compound; system; method; remark; Zn 2p binding energy relative to the average for zinc in the defect-free film [eV]
amorphous InGaZnO₄ with a low mass density of 5.24 g cm⁻³; "Zn atom (neighbours O at 1.87, 1.88 and 1.92 Å; nearest metal In at 3.02 Å; 2.2 Å from the defect) at an O vacancy (charge +2; the missing O was bonded to 1 In, 1 Ga and 1 Zn; nearest metals In at 2.2 Å, Zn at 2.2 Å, Ga at 2.8 Å, Zn at 3.1 Å and In at 3.5 Å)"; r²SCAN ΔSCF; "not checked against measurements; a learned potential made the glass; includes a lasting rearrangement of the glass; without the cell's charged background, about 0.2 eV higher per unit of positive charge"; 0.77
amorphous phase of In-Ga-Zn-O with 1:1:4 cation stoichiometry; "Zn atom (neighbours O at 1.91, 1.94 and 1.97 Å; H at 1.67 Å; nearest metal Zn at 2.82 Å; 1.67 Å from the defect) at an O vacancy holding two H (charge +2; as one H on metal and a hydroxyl; the missing O was bonded to 1 In and 3 Zn; nearest metals Zn at 1.9 Å, Zn at 2.0 Å, Zn at 2.4 Å, In at 2.6 Å and Ga at 3.1 Å)"; HSE06 ΔSCF on r²SCAN geometries; "not checked against measurements; a learned potential made the glass; without the cell's charged background, about 0.2 eV higher per unit of positive charge"; 0.17